rhombohedral Ba6AgAu2P (space group R3) by r2SCAN => average Bader volume of Ba 39.7 Å³, average Bader volume of Ag 54.8 Å³, average Bader volume of Au 54.2 Å³, average Bader volume of P 45.5 Å³
K2BaUSe4 (space group P2/m) by r2SCAN+rVV10 => average Bader volume of K 22.5 Å³, average Bader volume of Ba 27.5 Å³, average Bader volume of U 21.8 Å³, average Bader volume of Se 41.5 Å³
monoclinic C12H8CdI2N2 (space group C2/c) by r2SCAN+rVV10 => average Bader volume of N 14.0 Å³, average Bader volume of H 6.7 Å³, average Bader volume of Cd 17.7 Å³, average Bader volume of C 10.1 Å³, average Bader volume of I 50.3 Å³
Ag2MnGeTe4 (space group Pmn21) by r2SCAN+rVV10 => average Bader volume of Ag 25.0 Å³, average Bader volume of Mn 17.5 Å³, average Bader volume of Ge 20.6 Å³, average Bader volume of Te 39.4 Å³
cubic Sr2CaRhO6 (space group Fm-3m) by r2SCAN => average Bader volume of Sr 17.6 Å³, average Bader volume of Ca 10.1 Å³, average Bader volume of Rh 9.1 Å³, average Bader volume of O 13.9 Å³
LaPd2PtP (space group P4/nmm) by r2SCAN => average Bader volume of La 19.8 Å³, average Bader volume of Pd 18.0 Å³, average Bader volume of Pt 21.4 Å³, average Bader volume of P 15.4 Å³
rhombohedral Y8CTe3S3 (space group R-3m) by r2SCAN+rVV10 => average Bader volume of Y 18.4 Å³, average Bader volume of C 21.9 Å³, average Bader volume of Te 41.0 Å³, average Bader volume of S 29.7 Å³
monoclinic Zn2GeF8 (space group C2/m) by r2SCAN => average Bader volume of Zn 8.8 Å³, average Bader volume of Ge 5.4 Å³, average Bader volume of F 12.8 Å³
laihunite (Fe3Si2O8) by r2SCAN+U => average Bader volume of Fe 8.6 Å³, average Bader volume of Si 2.8 Å³, average Bader volume of O 13.9 Å³
ZrPd5 (space group C2/m) by r2SCAN => average Bader volume of Zr 12.3 Å³, average Bader volume of Pd 16.4 Å³
orthorhombic Ti2NbV2B6 (space group Cmmm) by r2SCAN => average Bader volume of Ti 8.9 Å³, average Bader volume of Nb 10.9 Å³, average Bader volume of V 10.1 Å³, average Bader volume of B 9.5 Å³
NaNb3O8 (space group Pmmn) by r2SCAN => average Bader volume of Na 9.6 Å³, average Bader volume of Nb 9.7 Å³, average Bader volume of O 16.3 Å³
SmRh2Ge2 (space group I4/mmm) by r2SCAN => average Bader volume of Sm 18.3 Å³, average Bader volume of Rh 18.5 Å³, average Bader volume of Ge 16.7 Å³
Sn6As2Se3S (space group C2/m) by r2SCAN+rVV10 => average Bader volume of Sn 22.5 Å³, average Bader volume of As 26.7 Å³, average Bader volume of Se 28.8 Å³, average Bader volume of S 26.1 Å³
Mg8Pd2Bi (space group C2/m) by r2SCAN => average Bader volume of Mg 8.7 Å³, average Bader volume of Pd 53.6 Å³, average Bader volume of Bi 54.0 Å³
cubic copper monosulfide (space group F-43m) by r2SCAN => average Bader volume of Cu 12.5 Å³, average Bader volume of S 21.9 Å³